Calculated properties

When ErCrTeO₆ [P3̄1c] is calculated with PBEsol+DMFT at 600 K (remark: 4f levels left out), the magnetic ions' share of the states at the poorer edge of that gap is 67 %.
When the lithium nickel ruthenium oxide Li₃Ni₂RuO₆ [C2/m] (double counting: following, kelvin: 600) is calculated with PBEsol+DMFT at 600 K, the magnetic ions' share of the states at the poorer edge of that gap is 56 %.
When Ag2FeCl4 [I-42m] is calculated with PBEsol+DMFT at 600 K, the magnetic ions' share of the states at the poorer edge of that gap is 4 %.
We ran PBEsol+DMFT at 600 K on VI3 [P-1] (double counting: following, kelvin: 600) and found that its magnetic ions' share of the states at the poorer edge of that gap is 0.0 %.